First-principles data

Formula	Space group	System	Theory	Remark	Result
defect-free O site near the all-amorphous interface of Al2O3 on InGaZnO4	-	3.8 Å into the amorphous InGaZnO4 from interface 1, total charge +1, reaction: O-H → H on another O, sought towards the channel's middle	r2SCAN + transition-state theory with a kT/h prefactor	one path at one site in one model; the reactants have a lower arrangement; not checked against measurements	log10(k_forward [s⁻¹]), ZPE included, at 125 °C 8.4; log10(k_forward [s⁻¹]), ZPE included, at 400 °C 10.5
BP	F-43m	90° partial dislocation of Shockley type, Burgers vector 1/6⟨112⟩, line along ⟨110⟩, glide plane (111), core structure: glide set, with the double-period reconstruction, dipole array with cores 16 Å apart	dielectric-dependent r2SCAN hybrid on r2SCAN geometries	not checked against measurements	average line energy of the B- and P-terminated dislocation cores, sum of core, elastic strain and fault terms 1.102 eV/Å
(101) surface of α-cristobalite SiO2 with 4.9 F/nm²	-	ligand transfer F* + SiCl(CH3)3 → Cl* + SiF(CH3)3, which hands Cl to a top Si atom (originally bonded to 3 O and 1 F), 1.63 nm² supercell	RPBE//r2SCAN+rVV10	r2SCAN+rVV10 missed its lab check on barriers	intrinsic activation energy (relative to the adsorbed reactant) 2.04 eV; TS energy relative to separated reactants 2.27 eV; E_a,rev (from the adsorbed products) 1.90 eV; overall barrier including desorption (largest rise from any state to a later one) 2.27 eV
the gas-phase ion-pair formation e⁻ + CaMe → Ca⁺ + CH3⁻ + e⁻	-	-	PBE0-D3(BJ)//ωB97X-D3(BJ)	not checked against measurements	thermochemical onset at 0 K 7.68 eV
HfCl4 on clean anatase TiO2(001)	-	molecular adsorption, coverage 0.78 nm⁻²	r2SCAN+rVV10	the real surface's reconstruction is left out; a bond of the surface opens	net Bader charge of the adsorbate 0.04 e; VL shift upon adsorption 1.26 eV
Al(CH3)2Cl adsorbate on Al3Ta(110), Al-terminated	-	-	optB88-vdW//rev-vdW-DF2	the same calculation in rev-vdW-DF2 missed its lab check on binding energies	harmonic Gibbs free energy of adsorption at 10 Pa and 200 °C -0.09 eV; harmonic Gibbs free energy of adsorption at 10 Pa and 300 °C 0.19 eV; harmonic Gibbs free energy of adsorption at 10 Pa and 400 °C 0.47 eV
C	Fd-3m	1/6[11-2](111) slip, glide set, n = 10×10²⁰ cm⁻³	PBEsol on r2SCAN geometries	not checked against measurements	unstable stacking-fault energy, relaxed only along the normal 4998 mJ/m²; GSFE at full slip (normal relaxation only) 294 mJ/m²
non-crystalline InGaZnO4 formed by cooling at 270 kelvin per picosecond	-	O atom (neighbours Ga at 1.93 Å (which has 6 O), Ga at 1.95 Å (5 O), In at 2.18 Å (5 O)), pristine structure from quench run 1, 1 eV line broadening, absolute energy scale set by the measured peak of ZnO	r2SCAN with half a core hole	such values missed their lab check; a learned potential made the glass	O K-edge onset energy (σ = 0.25 Mb) 531.50 eV; center of gravity of the O K-edge absorption from 528 to 548 eV 539.27 eV; oxygen K-edge absorption peak energy (1st of 4 peaks) 533.5 eV; photon energy of O K-edge absorption peak 2 of 4 536.7 eV; position of the 3rd of 4 oxygen K-edge X-ray absorption peaks 540.0 eV; O K-edge XANES peak energy (peak 4 of 4) 547.1 eV
a-HfO2 (6.7 OH/nm²)	-	HfI4 adsorbed on a full inhibitor layer of butylphosphonic acid (bound by BuPO3H2 + OH* → PC4H10O3* + H2O; 3.3 per nm²), less one molecule per cell,, surface cell area 1.19 nm²	transition-state theory on rev-vdW-DF2//r2SCAN+rVV10	not checked against measurements; one patch of a glass that a learned potential made; with estimated vibrations	Arrhenius activation energy for molecular desorption (250 °C) 1.26 eV; decadic logarithm of the molecular desorption rate constant in s⁻¹ at 150 °C 3.1; decadic logarithm of the molecular desorption rate constant in s⁻¹ at 250 °C 6.0; decadic logarithm of the molecular desorption rate constant in s⁻¹ at 350 °C 7.9
hydroxylated monoclinic ZrO2(-111) with 4.5 bridging OH nm⁻²	-	reaction O-H* + MoCl5 → O-MoCl4* + HCl, surface cell area 1.33 nm²	r2SCAN+rVV10	-	H–Cl separation at the saddle point for the bond that forms 1.62 Å; Mo–O separation at the saddle point for the bond that forms 1.91 Å; d_TS(O–H) of the bond cleaved in the reaction 1.11 Å; lower bound on the magnitude of the imaginary vibrational frequency at the transition state 260 cm⁻¹
gas-phase reaction AlMe2Cl(NH2Me) → AlMe2Cl + MeNH2	-	-	a collision-limit estimate on r2SCAN-D4//PBE0-D3(BJ)	not checked against measurements	log10 of an upper bound on the high-pressure rate constant in s⁻¹ at 200 °C 4.1; log10 of an upper bound on the high-pressure rate constant in s⁻¹ at 300 °C 6.5; log10 of an upper bound on the high-pressure rate constant in s⁻¹ at 400 °C 8.2
Zr(NMe2)4 adsorbed on Ge(100)-(2×1), with one H on each dimer atom	-	molecular adsorption, coverage 0.78 nm⁻²	r2SCAN+rVV10	-	energy cost of deforming the surface to its adsorbed geometry 0.01 eV; deformation energy of the adsorbate 0.03 eV; interaction energy between the deformed adsorbate and the deformed surface -0.73 eV; nonlocal dispersion component of E_ads -0.55 eV
dissociative electron attachment to gas-phase CrOBr3 yielding O⁻ and CrBr3	-	-	B2GP-PLYP-D3(BJ)//ωB97X-D3(BJ)	not checked against measurements; spin-contaminated	thermochemical onset at 0 K 2.68 eV
reactant complex of the gas-phase reaction Ru(chd)(CO)2 + Si(OH)2(OSiH3)2 → RuH(OSi(OH)(OSiH3)2)(chd)(CO)2	-	singlet; second reactant: a molecular model of a geminal silanol; surface modeled: silica; chd: 1,3-cyclohexadiene	PW6B95-D3(BJ)//ωB97X-D3(BJ)	not checked against measurements	ΔH_298 with respect to the isolated reactants -116.1 kJ mol⁻¹
Ir(111), with a quarter layer of O in fcc hollows (2×2)	-	C atom (in C5H4N; bonded to H and 2 C; one of 3 alike) of reacted pyridine (split into C5H4N (on Ir and O) and H (on Ir)), coverage 0.98 per nm²	r2SCAN ΔSCF on r2SCAN+rVV10 geometries	not checked against measurements; other products may be lower	core-level C 1s binding-energy shift (relative to C bonded to H and 2 C in gaseous pyridine, 1.39 and 1.39 Å from its heavy neighbours, after adding the adsorbate-free surface's work function) -1.10 eV; initial-state part of the C 1s shift (relative to C bonded to H and 2 C in gaseous pyridine, 1.39 and 1.39 Å from its heavy neighbours, after adding the adsorbate-free surface's work function) 1.06 eV; final-state (screening) part of the C 1s shift (relative to C bonded to H and 2 C in gaseous pyridine, 1.39 and 1.39 Å from its heavy neighbours, after adding the adsorbate-free surface's work function) -2.16 eV
SiH3 adsorbed on Ni-terminated δ-Ni2Si(100) (axes b < a < c) precovered with 1.9 (EtCp) per nm²	-	supercell area of 1.57 nm²	optB88-vdW//rev-vdW-DF2	the same calculation in rev-vdW-DF2 missed its lab check on clean surfaces; the clean surface's cell may differ in width	adsorption energy relative to that on the clean surface (positive = destabilized) 0.67 eV